N12-SX predicts that SiGe [Pmma] has a computed lowest direct bandgap of 1.298 eV.
optB88-vdW predicts that monoclinic Lu1 O4 Ta1 [P2/c] (uniaxial [010] strain of +2.4%, laterally clamped) has a computed lowest direct bandgap of 4.402 eV.
rVV10 predicts that monoclinic Cl1 H1 Pb1 Se1 [C2/m] ((001) in-plane biaxial strain of +1.5%) has a computed lowest direct bandgap of 1.686 eV.
r2SCAN gives β-Si3N4 [P63/m] (uniaxial [11-20] strain of -2.25%) a computed lowest direct bandgap of 5.146 eV. Experimentally, unstrained Si3N4 (c (cubic), Fd-3m) has a band gap of 4.8 eV.
HSE06 predicts that rhombohedral Cd1 Li4 N2 [R-3m] has a computed lowest direct bandgap of 2.499 eV.
PBE0 gives orthorhombic Ba1 Hg1 P2 Sr1 [Cmc21] a computed lowest direct bandgap of 1.643 eV, a polycrystalline shear modulus in the Voigt-Reuss-Hill approximation of 27.95 GPa, a Young's modulus E in the Hill approximation of 69.57 GPa, an isotropic Poisson ratio (VRH) of 0.245, a polycrystalline longitudinal sound velocity of 3.807 km s⁻¹ and an isotropic aggregate V_S of 2.213 km s⁻¹.
AM05 predicts that triclinic Al1 Ga1 In2 Se6 [P1] (at 6 GPa) has a computed lowest direct bandgap of 1.074 eV.
HISS predicts that trigonal O6 Pb1 Ra1 S1 [P312] has a computed lowest direct bandgap of 3.649 eV.